Compound, Space group, System, Theory, Result
Mo₂WZrSe₂Te₆, Pm, P = 4 GPa, rev-vdW-DF2, calculated Eg 0.0 eV
HfLa₂PbO₆, P2₁/c, -, MACE-MPA-0 (machine-learned potential), B0 116 GPa